Calculated properties

With PBEsol, we obtain for Al incorporated on the Co sublattice (next to 6 Co, 2 Ni and 4 Ru) in RuCo₂Ni (space group Pmm2) (1 out of 16) a density of states within about 0.4 eV of the Fermi energy of 1.253 states/eV per atom, a degree of spin polarisation around E_F of -12.66 %, a net μ_spin per cell of 25.81 Bohr magnetons and a largest local magnetic moment (spin contribution) of 1.607 Bohr magnetons.

Calculations on Hf₈Zr₂C₇N (space group Pm) (dopant pair: middle) with r2SCAN+SOC yield a density of states within about 0.4 eV of the Fermi energy of 0.288 states/eV per atom.

Calculations on Y substituting for Cr in C11b Cr2Al (space group I4/mmm) (1 in 18) with TASK yield a density of states within about 0.4 eV of the Fermi energy of 0.710 states/eV per atom.

Calculations on ZrSc₃Co₈Al₄ (space group Pm3̄m) with HSE12s yield a density of states within about 0.4 eV of the Fermi energy of 0.375 states/eV per atom and a largest local magnetic moment (spin contribution) of 1.887 Bohr magnetons.

With r²SCAN, we obtain for SrIrGe2 (space group C2/c) a density of states within about 0.4 eV of the Fermi energy of 0.442 states/eV per atom.

Calculations on a neutral Rh vacancy defect (site 2 of 2) in triclinic RhBi₂ (24 atoms per supercell) with v2-sregTM yield a density of states within about 0.4 eV of the Fermi energy of 0.386 states/eV per atom.

Calculations on Mg₄Rh₂Ag₃ (space group P3̄m1) with optB88-vdW yield a density of states within about 0.4 eV of the Fermi energy of 0.311 states/eV per atom.

Calculations on Bi incorporated on the Nb sublattice in K₂NbSnO₆ (space group Fm3̄m) (1 out of 4) with HSE06 yield a density of states within about 0.4 eV of the Fermi energy of 0.417 states/eV per atom.

Calculations on Al substituting for Fe in L12 Ni3Fe (space group Pm-3m) (1 in 8) with r2SCAN+rVV10 yield a density of states within about 0.4 eV of the Fermi energy of 0.578 states/eV per atom, a degree of spin polarisation around E_F of -51.89 %, a net μ_spin per cell of 37.67 Bohr magnetons and a largest local magnetic moment (spin contribution) of 3.199 Bohr magnetons.

Calculations on CaAgTl₂Al (space group F222) with LDA yield a density of states within about 0.4 eV of the Fermi energy of 0.376 states/eV per atom.

Calculations on Zr₅Ir₃ (space group P6₃/mcm) with HSE06 yield a density of states within about 0.4 eV of the Fermi energy of 0.696 states/eV per atom.

With r²SCAN, we obtain for BaLa3S4 (space group Cmmm) a density of states within about 0.4 eV of the Fermi energy of 0.453 states/eV per atom.